Computed values

A 2D slab of VReS3Te (space group Pmn21, no. 31) (2-layer-thick film) was studied in PBE+rVV10L (remark: doubtful), where its EA equals 3.8 eV.
Within DFT-PBE, Al3InMg2O8 (space group Cm, no. 8) is found to have a hole effective mass mh* harmonically averaged over directions of 3.665 m_e.
Hf3S4Se2 (space group P3m1, no. 156) was studied in PBE+D3(BJ), where its cell length a equals 3.642 Å and its lattice constant c equals 17.57 Å.
Ga4SeS3 (space group P3m1) was studied in PBE+D3(BJ), where its cell length a equals 3.650 Å and its lattice constant c equals 15.59 Å.
the AlY2Si2(100) surface (space group Immm, no. 71) (6.1 Å thick) was studied in DFT-PBEsol (remark: doubtful), where its N(E) within ~0.2 eV of EF equals 0.706 states/eV per atom.
Within DFT (LDA), the diamond cubic Si(111) surface (space group Fd-3m, no. 227) (hydrogen-terminated film, 15.7 Å thick) is found to have a surface energy referenced to the bulk and molecular H2 of 0.053 J/m².
A Zr-on-Ta substitution in TaTiC2 (space group R-3m, no. 166) (1 in every 7 substituted) was studied in rev-vdW-DF2 (remark: doubtful: it includes the strain energy of another functional's geometry), where its substitutional energy equals -0.2 eV.
Mo2TaN3 (space group R32, no. 155) was studied in DFT-r2SCAN, where its N(E) within ~0.4 eV of EF equals 0.492 states/eV per atom and its ΔH_mix relative to MoN (P-6m2) and TaN (P-6m2) equals -2.979 meV atom⁻¹.